Calculated properties

At the B3LYP level, In10Sb3PAs6 (P1) (remark: doubtful: it includes the strain energy of another functional's geometry) shows an energy of mixing from In5P2As3 and In5Sb2As3 in the C2 structure of 11.09 meV/atom.